DFT results

perovskite BaTiO$_3$ with 4 Ba replaced by Na and 4 Ti by Nb in a supercell of 8 formula units, one SQS supercell, zero stress, Cc symmetry, a$_{pc}$ ≤ b$_{pc}$ ≤ c$_{pc}$ / r2SCAN+rVV10 (remark: not checked against measurements; includes local shifts around the defects) / mean Ti polar displacement along the a axis: 0.104 Å / mean Ti polar displacement along the b axis: 0.118 Å / mean Ti polar displacement along the c axis: 0.118 Å
amorphous Ga-Zn oxide (Ga:Zn = 2:1), Ga atom (neighbours O at 1.85, 1.87, 1.91 and 2.20 Å; nearest metal Ga at 2.82 Å; 4.17 Å from the defect) at an O vacancy holding one H (charge 0; as H on metal; the missing O was bonded to 2 Ga and 1 Zn; nearest metals Ga at 1.6 Å, Zn at 1.8 Å, Ga at 3.0 Å, Zn at 3.3 Å and Ga at 3.4 Å) / HSE06 on r2SCAN geometries (remark: not checked against measurements; a learned potential made the glass; this method's Ga and In couplings were 30 to 70% too small in two measured radicals; the isotropic part lacks core polarization; this form is never the stable one in HSE06) / isotropic hyperfine parameter for ⁶⁹Ga: 832 MHz / ⁶⁹Ga principal HFCC (smallest in magnitude): 792 MHz / ⁶⁹Ga hyperfine principal value (intermediate in magnitude): 794 MHz / ⁶⁹Ga HFC tensor principal value of greatest magnitude: 909 MHz
Si$_{52}$N$_{56}$H$_{16}$ supercell representing Si-rich amorphous SiN:H with 13 at% H, one H2 molecule / transition-state theory on rev-vdW-DF2 on r2SCAN+rVV10 geometries (remark: not checked against measurements; the glass is a bond-switching model; uncertain by an order of magnitude or more; a real film may be far more permeable; in some cells what the saddle joins is unconfirmed, or a lower path may be missing, or the top is approximate, as no saddle converged) / log10 of the permeability coefficient in mol/(m·s·Pa) at infinite dilution and 25 °C, median over 5 simulation cells: -41.7 / log10 of the permeability coefficient in mol/(m·s·Pa) at infinite dilution and 200 °C, median over 5 simulation cells: -31.2 / log10 of the permeability coefficient in mol/(m·s·Pa) at infinite dilution and 400 °C, median over 5 simulation cells: -25.9
Si(110)–H (one H per top Si atom) modified by 1.6 nm⁻² of added H, recoil ejection of H from the surface, outermost H atom with 1 H-Si bond to the surface, recoil along the outward surface normal, 1.25 nm² cell, 0 K / r2SCAN+rVV10 on r2SCAN geometries (remark: the same calculation in r2SCAN missed its lab check on differences between elements' cohesive energies) / energy to remove a neutral H atom to infinity without relaxation: 3.65 eV
clean Mo(110) surface, surface Mo atom (bonded to 10 Mo, and to O of the adsorbate; 0.1 Å above the adsorbate-free surface's top heavy atom) beside intact adsorbed SiMe3(OH), surface concentration Γ = 0.89 nm⁻² / PBEsol ΔSCF on r2SCAN+rVV10 geometries (remark: its lab check passed, but had no case like this) / Mo 3d5/2 BE (vs. E$_F$, one-point calibration to experiment): 227.90 eV / XPS chemical shift of Mo 3d5/2 from the substrate component: 0.01 eV
non-crystalline In-Ga oxide of metal composition In:Ga = 2:1, In atom (bonded to 6 O; 3.15 Å from the defect) at an O vacancy holding one H (charge -1; as H on metal; the missing O was bonded to 2 In and 1 Ga; nearest metals Ga at 1.5 Å, In at 2.0 Å, In at 2.6 Å, In at 3.2 Å and Ga at 3.2 Å) / r²SCAN (remark: not checked against measurements; a learned potential made the glass; it may ionize in a larger cell; metals trap two of the electrons, and in HSE06 such forms are almost never as stable as charge +1; without the cell's charged background, about 0.2 eV higher per unit of positive charge; with the core hole its sign may differ) / In 1s XPS binding energy shift (initial-state approximation) referenced to the mean of all In sites in the defect-free film: 0.35 eV / initial-state In 1s core-level binding energy shift relative to the same atom in the defect-free structure: -0.09 eV
interstitial O atom in the vicinity of the a-HfO$_2$/a-In$_3$GaZn$_2$O$_8$ interface, 5.8 Å into the amorphous In3GaZn2O8 from interface 2, bonded to 1 O at charge +2, bonded to 1 Ga + 2 In + 1 Zn at charge -2, Fermi level at the VBM of amorphous In3GaZn2O8, against O2 molecules / HSE (remark: one site in one model; the defect moves or rebonds away from this site; its depth differs with its charge; not checked against measurements) / defect formation energy E$_f$ for q = -1: 3.07 eV
Cl at the coincidence interface of Cu(111) with O-terminated α-Al2O3(0001), substituting for Cu 2.4 Å from the interface plane, one solute atom per 0.72 nm², matched at 13:4 surface cells, rotated by 13.9°, Al2O3 strained by -4.2% and -4.2% / r²SCAN (remark: not checked against measurements; an idealized interface, with no sites tried inside the Al2O3; the host has moments that may be an artifact) / E$_{seg}$ vs. substitutional solute in bulk Cu (E$_{seg}$ < 0: segregation favored): -0.37 eV
Al(hfac)Cl adsorbed on Al/Cu-terminated θ-CuAl2(101), hfac: hexafluoroacetylacetonate / RPBE//rev-vdW-DF2 (remark: the same calculation in rev-vdW-DF2 missed its lab check) / formation energy referenced to solid Al and gaseous HCl, H$_2$O, CH$_4$, HF and H$_2$: 8.60 eV
amorphous multicomponent oxide with In, Ga and Zn cations in a mole ratio of 1:1:4, O atom (bonded to 1 In, 1 Ga and 2 Zn; 3.53 Å from the defect) at interstitial H (charge -1; as H on metal; nearest metals Zn at 1.6 Å, Zn at 1.7 Å, Ga at 3.0 Å, Ga at 3.1 Å and Zn at 3.6 Å) / r²SCAN (remark: not checked against measurements; a learned potential made the glass; usually not the lowest form at this charge; without the cell's charged background, about 0.2 eV higher per unit of positive charge; with the core hole its sign may differ) / O 1s XPS binding energy shift (initial-state approximation) referenced to the mean of all O sites in the defect-free film: 0.53 eV / initial-state O 1s core-level binding energy shift relative to the same atom in the defect-free structure: 0.06 eV
4H-carborundum, defect pair of fluorine replacing carbon and vanadium replacing silicon, 4H polytype, charge -1, spin 3/2, on the hexagonal site of Si and the quasi-cubic site of C, about Cs symmetry, nucleus: C with 3 Si at 1.84 Å and 1 V at 2.04 Å, 2.04 Å from the atom with the most spin / DD-PBE0 on HSE06 geometries / A$_{iso}$(¹³C): -9.41 MHz / ¹³C anisotropic hyperfine parameter b (A∥ = a + 2b): -0.45 MHz / Voronoi atomic spin population ρ: 0.002 electrons
rutile (titanium(IV) oxide), point defect Ru$_\text{Ti}$, μ$_{tot}$(q = +1) = 3 μB, μ$_{tot}$(q = 0) = 2 μB, q = +1 in a metastable atomic configuration / HSE (remark: depends on the cell's size) / mass-weighted atomic displacement between the relaxed +1 and 0 charge states: 2.21 amu^½ Å / maximum atomic displacement between charge states +1 and 0: 0.08 Å